| formula | symmetry | system | theory | remark | result |
|---|---|---|---|---|---|
| Pb8Tb18NiI18 | P-3m1 | - | r2SCAN+rVV10 | - | density 7.25 g/cm³; energy above competing phases 23 meV/atom; states at Fermi level 0.18 per eV per atom |
| HfAl₂Si | I4/mmm | - | r2SCAN | - | volume 16.2 Å³/atom |
| Ca₃In₂P₄ | Pnnm | sodium dopant on a calcium site | a hydrogen-like model (on r2SCAN's band mass) | a hydrogen-like estimate | defect's acceptor level, above the valence-band top 0.01 eV; defect's deepest level, from the nearer band edge 0.01 eV |
| BaRu₂Si | Cmcm | - | r2SCAN+rVV10 | - | density 7.61 g/cm³; energy above competing phases 280 meV/atom; cohesive energy 5.27 eV/atom; states at Fermi level 0.72 per eV per atom |
| GdSn₂₂SbO₄₈ | Cmm2 | - | a learned potential, harmonic, on a structure that the potential relaxed and DFT didn't | - | lowest optical phonon at Γ (negative if imaginary) by a learned potential 45 cm⁻¹; highest phonon at Γ without the LO shift by a learned potential 808 cm⁻¹; lowest phonon among the waves that double the cell (negative if imaginary) by a learned potential 39 cm⁻¹; most imaginary phonon (negative, or 0 if there is none) by a learned potential 0 cm⁻¹; top of the phonon spectrum by a learned potential 811 cm⁻¹; mean phonon frequency by a learned potential 395 cm⁻¹ |
| CuTaO₃ | R-3c | ion: O, by: vacancy, directions: 3 | r2SCAN+U (on a learned potential's structures, which DFT didn't relax again where its forces were small, with any size correction from that potential's own relaxations) | - | migration barrier for O by vacancies in all three directions 0.86 eV |
| Na₃(OH)Te | R3m | (01-12) face | r2SCAN+rVV10 | - | surface energy 0.46 J/m2 |
| Ba₂Pb₄(OH)₂S₅ | R-3m | - | vdW-DF3-opt2 | - | step in the vacuum level across a free layer 0.00 eV |
| NaSr2Co8Be3Si5 | P4/mmm | - | r2SCAN | - | net magnetic moment 0.00 μB/atom |
| ScCo₃Al₆Si₂ | P6/mmm | - | r2SCAN | - | largest atomic moment 0.56 μB; magnetisation 0.01 T; size of the spin polarisation at Fermi level 9 %; lead of parallel spins over the best other order -8 meV per magnetic atom |
| GeTa₄Te₄ | Ibam | - | r2SCAN+rVV10 | - | formation energy -0.41 eV/atom |
| Mg₃Sc₄O₆N₂ | I4/mmm | - | HSE06 | - | calculated band gap 2.60 eV |